Calculated properties

| Compound | Symmetry | Case | Theory | Remark | Result |
|---|---|---|---|---|---|
| the aqueous oxidation of the Si-Ge bond of SiF3-Ge(GeH3)3 (a cluster model of SiGe) by peracetic acid | - | 3 further explicit waters, etchant at 1 mol/L, multistep oxidation | r2SCAN-D4/SMD//B3LYP-D4 | this method missed its lab check; the change with temperature is unreliable; ωB97M-V's barriers for Ge and SiGe are far above those from measured etch rates | log10 of the pseudo-first-order Eyring rate constant per bond in s⁻¹ at 80 °C and 1 mol/L etchant 4.7 |
| zinc-blende ZnTe | - | substitutional Br on the Te site | r2SCAN+rVV10 with HSE06 band edges | a further charge may be stable; this method missed its lab check | upper limit of the stable charge-state range 1 e; lowest stable charge state -1 e |
| CoSi(100) slab with one Nb atom substituted at the Co site 3.0 Å below its Co/Si-terminated surface | - | - | RPBE on rescaled rev-vdW-DF2 geometries | the same calculation in rev-vdW-DF2 missed its lab check on pure metals | segregation energy relative to the equivalent site 4.3 Å below the surface (negative if this site is favored) -0.46 eV |
| adsorbed Pt monomer on compressively strained Ta(110) (3%, biaxial) | - | - | r2SCAN+rVV10 | not checked against measurements | hopping diffusion barrier E_hop along the lowest-barrier direction 0.654 eV |
| the gas-phase dissociation MnCp(CO)(N2)⁺ → Mn(CO)(N2)⁺ + Cp | - | - | ωB97M-V//ωB97X-D3(BJ) | not checked against measurements; a ground state's spin is unsure | energy change on dissociation at 0 K 3.49 eV |
| hexagonal niobium(III) nitride | #187 | Rh diffusion via vacancies, substitutional on the Nb site, paired with V_Nb | DFT-r2SCAN | - | Q_Bader(Rh), lowest-energy state 0.35 e; magnetic moment of Rh in the lowest-energy state 0 Bohr magnetons; relaxation volume in the lowest-energy state -3.1 Å^3; closest Rh-N contact in the lowest-energy structure 1.97 Å |
| ScAl | Pm-3m | Ta on Al's site, rich limits set by the pure elements or spontaneous vacancies, ignoring other compounds | RPBE on r2SCAN geometries | not checked against measurements | Ta impurity formation energy in the Sc-rich limit, referenced to bulk Ta -0.32 eV; Ta impurity formation energy in the Al-rich limit, referenced to bulk Ta 0.54 eV |
| diamond cubic elemental silicon | - | pair made of substitutional Ga and Cr in an interstitial position, charge +1, spin 2, about Cs symmetry, nucleus: Si with 3 Si at 2.35 to 2.38 Å, 1 Ga at 2.53 Å and 1 Cr at 2.66 Å, 2.66 Å from the atom with the most spin, mean of 2 alike | DFT-HSE06 | - | integrated spin magnetization in the atom's Voronoi volume -0.008 electrons; PAW-sphere s spin population of the atom -0.004 electrons; l = 1 component of the spin population in the atom's PAW sphere -0.013 electrons; atomic d spin population ρ_d (PAW sphere) 0.001 electrons |
| amorphous Ga-Zn-O with Ga:Zn = 5:1 | - | O atom (bonded to 3 Ga; 2.12 Å from the defect) at an O vacancy (charge +2; the missing O was bonded to 2 Ga and 2 Zn; nearest metals Ga at 2.2 Å, Ga at 2.4 Å, Zn at 2.5 Å, Zn at 2.8 Å and Ga at 3.4 Å) | DFT-r2SCAN | such values missed their lab check; a learned potential made the glass | oxygen-17 quadrupolar coupling C_Q 5.92 MHz; asymmetry η_Q of the quadrupole coupling tensor 0.51 |
| 3C-gallium monophosphide | - | pair made of substitutional N on the P site and H in an interstitial position, charge 0, spin 1/2, about C3v symmetry, nucleus: P with 4 Ga at 2.33 to 2.36 Å, 2.33 Å from the atom with the most spin, mean of 3 alike | r2SCAN on HSE06 geometries | the isotropic part lacks core polarization | ³¹P Fermi contact hyperfine constant 66.7 MHz; b(³¹P) (A∥ = a + 2b) 12.5 MHz |
| 4H-SiC | P63mc | Al on Si's site next to interstitial C, in its lowest form at each charge | DFT-HSE06 | its two charges lie on unlike sites or axes; not checked against measurements | defect level E(+1/0) − E_v, hydrostatic strain with ΔV/V₀ = -1.5% 1.471 eV; defect level E(+1/0) − E_v, hydrostatic strain with ΔV/V₀ = +1.5% 1.471 eV; (+1/0) charge transition level above the VBM at -2% biaxial strain in the (001) plane 1.749 eV; (+1/0) charge transition level above the VBM at +2% biaxial strain in the (001) plane 1.090 eV; CTL (+1/0) from the valence band edge at -1% strain, [100] uniaxial loading, most favourable orientation 1.408 eV; CTL (+1/0) from the valence band edge at +1% strain, [100] uniaxial loading, most favourable orientation 1.254 eV |
| hydroxylated MgO(111), with 13.1 bridging OH per nm² | - | band of the C-H stretch of CH3 bonded to N (the highest in wavenumber of 3 such; 3 modes per cell) at the reacting site after the step O-H* + Hf(NMe2)4 → O-Hf(NMe2)3* + HNMe2, 0.9 nm² surface cell | r2SCAN+rVV10 | such values missed their lab check in r2SCAN+rVV10; the product may have lower forms | ω_harm (lowest mode of the band) 3067 cm⁻¹; harmonic wave number of the uppermost mode in the band 3080 cm⁻¹ |